Compound  Symmetry  Case  Functional  Remark  Overall reaction energy per atom removed [eV]
α-AlF3(01-12) at its fivefold site  -  reaction Al* + 3 F* + 2 PMe3(g) → Al vacancy + AlF3(PMe3)2(g) at a top Al atom (originally bonded to 5 F), 1.92 nm² cell  r²SCAN+rVV10  not checked against measurements  3.36
β-ZrF4(100) slab  -  reaction Zr* + 4 F* + 2 THF(g) → Zr vacancy + ZrF4(THF)2(g) at a top Zr atom (originally bonded to 6 F), A = 1.54 nm² per surface cell  ωB97M-V//r²SCAN+rVV10  not checked against measurements  1.52
bulk ZnO  P63mc  etch reaction ZnO(s) + 2 HCl(g) + 2 PEt3(g) → ZnCl2(PEt3)2(g) + H2O(g)  rev-vdW-DF2//r²SCAN+rVV10  only r2SCAN+rVV10 has a lab check's verdict  -2.25
a-HfO2 with 6.7 F/nm²  -  reaction Hf* + 4 F* + 2 Hhfac(g) → Hf vacancy + HfF2(hfac)2(g) + 2 HF(g) at a top Hf atom (originally bonded to 5 F and 1 O), A = 1.19 nm² per surface cell  rev-vdW-DF2//r²SCAN+rVV10  r2SCAN+rVV10 missed its lab check on which materials etch; one patch of a glass that a learned potential made; the surface is metastable, as it has a lower form  3.11